First-principles data

Crystal  Case  Method  Remark  Result
amorphous InGaZnO4  O atom (bonded to 2 In and 1 Zn; 3.94 Å from the defect) at an O vacancy (charge +2; the missing O was bonded to 2 In and 1 Zn; nearest metals In at 1.9 Å, In at 2.3 Å, Zn at 2.4 Å, Ga at 3.4 Å and Ga at 3.5 Å)  DFT-r2SCAN  such values missed their lab check; a learned potential made the glass; includes a lasting rearrangement of the glass  NQCC C_Q for ¹⁷O 3.82 MHz; EFG asymmetry parameter η 0.56
non-crystalline In–Ga–Zn oxide with [In]:[Ga]:[Zn] = 2:1:2  O atom (bonded to 2 In, 1 Ga and 1 Zn; 2.53 Å from the defect) at an O vacancy (charge 0; the missing O was bonded to 2 In, 1 Ga and 1 Zn; nearest metals Zn at 1.5 Å, In at 1.9 Å, Ga at 2.5 Å, In at 2.6 Å and Zn at 3.1 Å)  LAK on r²SCAN geometries  such values missed their lab check; a learned potential made the glass; the sign means little, as η is near 1  NQCC C_Q for ¹⁷O 3.22 MHz
amorphous In-Ga-Zn oxide (In:Ga:Zn = 4:2:3)  O atom (bonded to 1 In, 1 Ga and 1 Zn at 1.81 to 2.18 Å), defect-free, quenched sample 2  LAK on r²SCAN geometries  such values missed their lab check; a learned potential made the glass  NQCC C_Q for ¹⁷O 3.70 MHz
non-crystalline In–Ga–Zn oxide with [In]:[Ga]:[Zn] = 2:2:1  O atom (bonded to 1 In, 1 Ga and 1 Zn at 1.88 to 2.04 Å), quenched, defect-free, sample ID 6  DFT-r2SCAN  such values missed their lab check; a learned potential made the glass  NQCC C_Q for ¹⁷O 5.17 MHz; EFG asymmetry parameter η 0.73
amorphous Ga-Zn-O with Ga:Zn = 1:2  O atom (bonded to 1 Ga and 3 Zn; 3.98 Å from the defect) at interstitial H (charge -1; as a hydroxyl; nearest metals Zn at 2.4 Å, Ga at 2.4 Å, Zn at 2.4 Å, Zn at 2.7 Å and Zn at 2.7 Å)  LAK on r²SCAN geometries  such values missed their lab check; a learned potential made the glass; metals trap two of the electrons, and in HSE06 such forms are almost never as stable as charge +1  NQCC C_Q for ¹⁷O -2.63 MHz
amorphous Ga-Zn oxide (Ga:Zn = 1:5)  O atom (bonded to 4 Zn; 3.80 Å from the defect) at interstitial H (charge +1; as a hydroxyl; nearest metals Zn at 2.4 Å, Zn at 2.5 Å, Zn at 2.5 Å, Zn at 2.6 Å and Zn at 2.6 Å)  HSE06 on r²SCAN geometries  such values missed their lab check; a learned potential made the glass  NQCC C_Q for ¹⁷O 1.29 MHz
non-crystalline In–Ga–Zn oxide with [In]:[Ga]:[Zn] = 1:1:4  O atom (bonded to 1 Ga and 3 Zn; 3.79 Å from the defect) at interstitial H (charge -1; as a hydroxyl; nearest metals Ga at 2.5 Å, Zn at 2.6 Å, Zn at 2.6 Å, In at 2.6 Å and Zn at 2.7 Å)  LAK on r²SCAN geometries  such values missed their lab check; a learned potential made the glass; it may ionize in a larger cell; metals trap two of the electrons, and in HSE06 such forms are almost never as stable as charge +1; the sign means little, as η is near 1  NQCC C_Q for ¹⁷O -2.27 MHz
non-crystalline In–Ga–Zn oxide with [In]:[Ga]:[Zn] = 10:1:1  O atom (bonded to 3 In; to 3 In and 1 Zn without the defect; 2.76 Å from the defect) at an O vacancy holding one H (charge +1; as H on metal; the missing O was bonded to 3 In; nearest metals In at 2.0 Å, In at 2.3 Å, In at 2.4 Å, In at 3.1 Å and In at 3.6 Å)  LAK on r²SCAN geometries  such values missed their lab check; a learned potential made the glass  NQCC C_Q for ¹⁷O 3.19 MHz
amorphous In-Ga oxide (In:Ga = 3:1)  O atom (bonded to 2 In and 1 Ga; 2.92 Å from the defect) at an O vacancy holding one H (charge +1; as H on metal; the missing O was bonded to 2 In and 2 Ga; nearest metals Ga at 2.0 Å, In at 2.1 Å, Ga at 2.3 Å, In at 2.7 Å and Ga at 3.3 Å)  LAK on r²SCAN geometries  such values missed their lab check; a learned potential made the glass  NQCC C_Q for ¹⁷O 5.43 MHz
non-crystalline In–Ga–Zn oxide with [In]:[Ga]:[Zn] = 1:1:2  O atom (bonded to 1 Ga and 3 Zn; to 1 Ga and 2 Zn without the defect; 2.58 Å from the defect) at an O vacancy (charge +2; the missing O was bonded to 1 In, 1 Ga and 2 Zn; nearest metals Zn at 1.8 Å, In at 2.3 Å, Zn at 2.5 Å, Zn at 3.0 Å and Ga at 3.1 Å)  DFT-r2SCAN  such values missed their lab check; a learned potential made the glass; includes a lasting rearrangement of the glass; the sign means little, as η is near 1  NQCC C_Q for ¹⁷O -1.14 MHz; EFG asymmetry parameter η 0.99
amorphous In-Zn-O with In:Zn = 1:1  O atom (bonded to 3 In and 1 Zn at 2.12 to 2.32 Å), quenched, defect-free, sample ID 4  HSE06 on r²SCAN geometries  such values missed their lab check; a learned potential made the glass  NQCC C_Q for ¹⁷O 3.15 MHz
non-crystalline In–Ga–Zn oxide with [In]:[Ga]:[Zn] = 2:1:1  O atom (bonded to 4 In; 2.56 Å from the defect) at interstitial H (charge -1; as H on metal; nearest metals Ga at 1.9 Å, In at 2.0 Å, Zn at 2.5 Å, In at 3.0 Å and In at 3.1 Å)  LAK on r²SCAN geometries  such values missed their lab check; a learned potential made the glass; usually not the lowest form at this charge  NQCC C_Q for ¹⁷O -1.30 MHz
non-crystalline In–Ga–Zn oxide with [In]:[Ga]:[Zn] = 3:1:2  O atom (bonded to 3 In and 1 Zn; 3.22 Å from the defect) at interstitial H (charge -1; as H on metal; nearest metals In at 1.7 Å, In at 3.1 Å, In at 3.3 Å, Ga at 3.6 Å and Zn at 3.7 Å)  DFT-r2SCAN  such values missed their lab check; a learned potential made the glass; usually not the lowest form at this charge; the sign means little, as η is near 1  NQCC C_Q for ¹⁷O 2.65 MHz; EFG asymmetry parameter η 0.95
amorphous Ga-Zn-O with Ga:Zn = 2:1  O atom (bonded to 2 Ga and 1 Zn; 2.62 Å from the defect) at an O vacancy holding one H (charge +1; as H on metal; the missing O was bonded to 2 Ga and 1 Zn; nearest metals Ga at 1.8 Å, Zn at 2.2 Å, Ga at 2.8 Å, Ga at 3.1 Å and Ga at 3.3 Å)  HSE06 on r²SCAN geometries  such values missed their lab check; a learned potential made the glass  NQCC C_Q for ¹⁷O 4.80 MHz
non-crystalline In–Ga–Zn oxide with [In]:[Ga]:[Zn] = 1:3:2  O atom (bonded to 2 Ga and 1 Zn; 3.97 Å from the defect) at an O vacancy holding one H (charge -1; as H on metal; the missing O was bonded to 3 Ga and 1 Zn; nearest metals Ga at 2.0 Å, Ga at 2.2 Å, Ga at 2.4 Å, Zn at 2.4 Å and Ga at 3.0 Å)  HSE06 on r²SCAN geometries  such values missed their lab check; a learned potential made the glass; it may ionize in a larger cell; metals trap two of the electrons, and in HSE06 such forms are almost never as stable as charge +1; includes a lasting rearrangement of the glass  NQCC C_Q for ¹⁷O 5.27 MHz
In2O3 in the amorphous state  O atom (bonded to 3 In; 3.91 Å from the defect) at interstitial H (charge -1; as H on metal; nearest metals In at 1.8 Å, In at 1.9 Å, In at 3.2 Å, In at 3.3 Å and In at 3.4 Å)  DFT-r2SCAN  such values missed their lab check; a learned potential made the glass; usually not the lowest form at this charge; includes a lasting rearrangement of the glass  NQCC C_Q for ¹⁷O 3.92 MHz; EFG asymmetry parameter η 0.17
amorphous In-Zn-O with In:Zn = 5:1  O atom (bonded to 3 In and 1 Zn; to 4 In and 1 Zn without the defect; 3.24 Å from the defect) at an O vacancy holding one H (charge +1; as H on metal; the missing O was bonded to 4 In; nearest metals In at 2.0 Å, In at 2.2 Å, In at 2.8 Å, In at 3.0 Å and In at 3.6 Å)  LAK on r²SCAN geometries  such values missed their lab check; a learned potential made the glass  NQCC C_Q for ¹⁷O 1.10 MHz
amorphous In-Zn oxide (In:Zn = 1:5)  O atom (bonded to 1 In and 3 Zn; 3.26 Å from the defect) at an O vacancy (charge +2; the missing O was bonded to 2 In and 2 Zn; nearest metals In at 1.8 Å, Zn at 2.2 Å, Zn at 2.5 Å, In at 2.9 Å and Zn at 3.2 Å)  DFT-r2SCAN  such values missed their lab check; a learned potential made the glass  NQCC C_Q for ¹⁷O 3.47 MHz; EFG asymmetry parameter η 0.51
amorphous Ga-Zn-O with Ga:Zn = 1:1  O atom (bonded to 4 Zn; 3.54 Å from the defect) at an O vacancy (charge +2; the missing O was bonded to 1 Ga and 2 Zn; nearest metals Ga at 1.8 Å, Zn at 2.1 Å, Zn at 2.2 Å, Ga at 3.2 Å and Zn at 3.5 Å)  HSE06 on r²SCAN geometries  such values missed their lab check; a learned potential made the glass  NQCC C_Q for ¹⁷O -2.29 MHz
non-crystalline In–Ga–Zn oxide with [In]:[Ga]:[Zn] = 5:1:6  O atom (bonded to 1 In and 3 Zn; 3.13 Å from the defect) at an O vacancy holding two H (charge +2; as one H on metal and a hydroxyl; the missing O was bonded to 1 In, 1 Ga and 1 Zn; nearest metals Zn at 1.7 Å, Ga at 2.0 Å, In at 2.8 Å, Zn at 3.3 Å and Zn at 3.3 Å)  DFT-r2SCAN  such values missed their lab check; a learned potential made the glass  NQCC C_Q for ¹⁷O 1.94 MHz; EFG asymmetry parameter η 0.89
non-crystalline In–Ga–Zn oxide with [In]:[Ga]:[Zn] = 1:3:6  O atom (bonded to 1 In and 2 Zn; 2.57 Å from the defect) at interstitial H (charge -1; as a hydroxyl; nearest metals Zn at 2.4 Å, Ga at 2.4 Å, Zn at 2.6 Å, Ga at 2.9 Å and Zn at 3.2 Å)  LAK on r²SCAN geometries  such values missed their lab check; a learned potential made the glass; it may ionize in a larger cell; metals trap two of the electrons, and in HSE06 such forms are almost never as stable as charge +1  NQCC C_Q for ¹⁷O 3.43 MHz
non-crystalline In–Ga–Zn oxide with [In]:[Ga]:[Zn] = 3:2:1  O atom (bonded to 2 In, 1 Ga and 1 Zn at 1.86 to 2.44 Å), quenched, defect-free, sample ID 2  HSE06 on r²SCAN geometries  such values missed their lab check; a learned potential made the glass  NQCC C_Q for ¹⁷O -3.94 MHz
amorphous In-Zn oxide (In:Zn = 1:3)  O atom (bonded to 1 In and 3 Zn; 2.56 Å from the defect) at an O vacancy holding two H (charge 0; as two H on metals; the missing O was bonded to 2 In and 2 Zn; nearest metals Zn at 1.9 Å, Zn at 2.3 Å, In at 2.4 Å, In at 2.6 Å and Zn at 2.7 Å)  LAK on r²SCAN geometries  such values missed their lab check; a learned potential made the glass; includes a lasting rearrangement of the glass; the sign means little, as η is near 1  NQCC C_Q for ¹⁷O -2.56 MHz
amorphous In-Ga-O with In:Ga = 1:2  O atom (bonded to 1 In and 2 Ga; 3.73 Å from the defect) at an O vacancy (charge 0; the missing O was bonded to 2 In and 2 Ga; nearest metals Ga at 1.8 Å, In at 1.8 Å, Ga at 2.2 Å, In at 2.8 Å and Ga at 3.5 Å)  LAK on r²SCAN geometries  such values missed their lab check; a learned potential made the glass; includes a lasting rearrangement of the glass  NQCC C_Q for ¹⁷O 5.19 MHz
amorphous Ga-Zn-O with Ga:Zn = 5:1  O atom (bonded to 3 Ga; 3.24 Å from the defect) at an O vacancy holding one H (charge -1; as H on metal; the missing O was bonded to 3 Ga; nearest metals Ga at 1.5 Å, Ga at 1.7 Å, Ga at 2.1 Å, Ga at 3.2 Å and Ga at 3.4 Å)  HSE06 on r²SCAN geometries  such values missed their lab check; a learned potential made the glass; metals trap two of the electrons, and in HSE06 such forms are almost never as stable as charge +1  NQCC C_Q for ¹⁷O 4.31 MHz
non-crystalline In–Ga–Zn oxide with [In]:[Ga]:[Zn] = 1:2:1  O atom (bonded to 3 Ga; 2.30 Å from the defect) at interstitial H (charge -1; as a hydroxyl; nearest metals Ga at 2.4 Å, In at 2.5 Å, Ga at 3.0 Å, In at 3.3 Å and Ga at 3.3 Å)  HSE06 on r²SCAN geometries  such values missed their lab check; a learned potential made the glass; metals trap two of the electrons, and in HSE06 such forms are almost never as stable as charge +1; includes a lasting rearrangement of the glass  NQCC C_Q for ¹⁷O 6.27 MHz
non-crystalline In–Ga–Zn oxide with [In]:[Ga]:[Zn] = 3:1:1  O atom (bonded to 2 In and 1 Ga at 1.82 to 2.15 Å), quenched, defect-free, sample ID 3  LAK on r²SCAN geometries  such values missed their lab check; a learned potential made the glass  NQCC C_Q for ¹⁷O 5.45 MHz
amorphous In-Zn-O with In:Zn = 1:2  O atom (bonded to 3 In and 1 Zn; 3.71 Å from the defect) at an O vacancy (charge +2; the missing O was bonded to 4 In; nearest metals In at 2.4 Å, In at 2.4 Å, In at 2.5 Å, In at 2.7 Å and Zn at 3.0 Å)  HSE06 on r²SCAN geometries  such values missed their lab check; a learned potential made the glass; the structure isn't a minimum in HSE06  NQCC C_Q for ¹⁷O 2.67 MHz
non-crystalline In–Ga–Zn oxide with [In]:[Ga]:[Zn] = 5:1:3  O atom (bonded to 1 In, 1 Ga and 2 Zn; 3.09 Å from the defect) at an O vacancy (charge 0; the missing O was bonded to 1 Ga and 2 Zn; nearest metals Ga at 1.6 Å, Zn at 1.7 Å, Zn at 1.7 Å, Zn at 3.0 Å and Zn at 3.2 Å)  HSE06 on r²SCAN geometries  such values missed their lab check; a learned potential made the glass  NQCC C_Q for ¹⁷O 2.82 MHz
Ga2O3 in the amorphous state  O atom (bonded to 3 Ga at 1.88 to 1.99 Å), quenched, defect-free, sample ID 4  DFT-r2SCAN  such values missed their lab check; a learned potential made the glass  NQCC C_Q for ¹⁷O -5.31 MHz; EFG asymmetry parameter η 0.63
non-crystalline In–Ga–Zn oxide with [In]:[Ga]:[Zn] = 4:1:1  O atom (bonded to 3 In at 2.09 to 2.17 Å), quenched, defect-free, sample ID 4  DFT-r2SCAN  such values missed their lab check; a learned potential made the glass  NQCC C_Q for ¹⁷O -3.66 MHz; EFG asymmetry parameter η 0.88
non-crystalline In–Ga–Zn oxide with [In]:[Ga]:[Zn] = 2:3:1  O atom (bonded to 2 In and 2 Ga at 1.90 to 2.37 Å), quenched, defect-free, sample ID 2  LAK on r²SCAN geometries  such values missed their lab check; a learned potential made the glass  NQCC C_Q for ¹⁷O -2.74 MHz